a-Sn0.47Zn0.3Zr0.23O1.7
functional: r2SCAN+rVV10
remark: a learned potential made the glass
mean Born charge of O: -2.21 e
mean Born charge of Sn: 4.12 e
mean Born charge of Zn: 2.26 e
mean Born charge of Zr: 5.00 e